Calculations on an O atom (bonded to 3 Ga; 3.65 Å from the defect) at an O vacancy (charge +2; the missing O was bonded to 3 Ga; nearest metals Ga at 2.2 Å, Ga at 2.3 Å, Ga at 2.4 Å, Ga at 2.9 Å and Ga at 3.3 Å) in amorphous Ga-Zn mixed oxide with a molar Ga-to-Zn ratio of 5:1 with r2SCAN meta-GGA (remark: such values missed their lab check; a learned potential made the glass) yield a quadrupole coupling C_Q of ¹⁷O of 5.98 MHz and a field-gradient asymmetry η of 0.45. Calculations on an O atom (bonded to 3 Ga; 2.91 Å from the defect) at an O vacancy holding two H (charge +2; as one H on metal and a hydroxyl; the missing O was bonded to 3 Ga; nearest metals Ga at 1.9 Å, Ga at 1.9 Å, Ga at 3.1 Å, Ga at 3.8 Å and Ga at 3.9 Å) in amorphous In-Ga mixed oxide with a molar In-to-Ga ratio of 1:5 with HSE06 on r2SCAN geometries (remark: such values missed their lab check; a learned potential made the glass) yield a quadrupole coupling C_Q of ¹⁷O of 7.43 MHz. Calculations on an O atom (bonded to 4 In at 2.21 to 2.23 Å) in amorphous In-Zn mixed oxide with a molar In-to-Zn ratio of 5:1 (melt-quench model no. 7, without defects) with r2SCAN with semicore states (remark: such values missed their lab check; a learned potential made the glass; the sign means little, as η is near 1) yield a quadrupole coupling C_Q of ¹⁷O of -1.31 MHz. With HSE06 on r2SCAN geometries, we obtain for an O atom (neighbours Zn at 1.89 Å (which has 4 O), In at 2.09 Å (5 O), In at 2.12 Å (5 O); 2.6 Å from the defect) at interstitial H (charge -1; as H on metal; nearest metals In at 1.9 Å, In at 2.0 Å, Zn at 2.7 Å, Ga at 2.9 Å and In at 3.4 Å) in In-Ga-Zn oxide (amorphous, 3:1:1 metal atomic ratio) (remark: such values missed their lab check; a learned potential made the glass; usually not the lowest form at this charge) a quadrupole coupling C_Q of ¹⁷O of 3.90 MHz and a field-gradient asymmetry η of 0.86. With LAK on r2SCAN geometries, we obtain for an O atom (bonded to 2 In and 1 Ga; to 2 In and 2 Ga without the defect; 2.15 Å from the defect) at an O vacancy (charge +2; the missing O was bonded to 1 In and 2 Ga; nearest metals In at 2.2 Å, Ga at 2.4 Å, Ga at 3.2 Å, In at 3.7 Å and Ga at 3.8 Å) in In-Ga-Zn oxide (amorphous, 3:2:1 metal atomic ratio) (remark: such values missed their lab check; a learned potential made the glass) a quadrupole coupling C_Q of ¹⁷O of 3.38 MHz. Calculations on an O atom (bonded to 3 In; 3.42 Å from the defect) at interstitial H (charge -1; as H on metal; nearest metals Ga at 1.6 Å, Zn at 1.8 Å, In at 2.5 Å, Zn at 2.7 Å and Ga at 3.1 Å) in amorphous In-Ga-Zn oxide (In:Ga:Zn = 4:1:1) with r2SCAN meta-GGA (remark: such values missed their lab check; a learned potential made the glass; usually not the lowest form at this charge; includes a lasting rearrangement of the glass) yield a quadrupole coupling C_Q of ¹⁷O of 5.42 MHz and a field-gradient asymmetry η of 0.38. With r2SCAN with semicore states, we obtain for an O atom (bonded to 1 Ga and 3 Zn at 1.82 to 2.06 Å) in In-Ga-Zn oxide (amorphous, 5:1:3 metal atomic ratio) (melt-quench model no. 6, without defects) (remark: such values missed their lab check; a learned potential made the glass; the sign means little, as η is near 1) a quadrupole coupling C_Q of ¹⁷O of 1.62 MHz. Calculations on an O atom (bonded to 1 In and 3 Zn; 2.90 Å from the defect) at an O vacancy with one H 3.5 Å away (charge -1; as H on metal; the missing O was bonded to 1 In and 3 Zn; the metals nearest to the vacant site are In at 1.6 Å, Zn at 1.9 Å, Zn at 2.6 Å, Zn at 2.6 Å and Zn at 3.0 Å) in amorphous In-Zn mixed oxide with a molar In-to-Zn ratio of 1:5 with LAK on r2SCAN geometries (remark: such values missed their lab check; a learned potential made the glass; metals trap two of the electrons, and in HSE06 such forms are almost never as stable as charge +1; includes a lasting rearrangement of the glass) yield a quadrupole coupling C_Q of ¹⁷O of 2.35 MHz.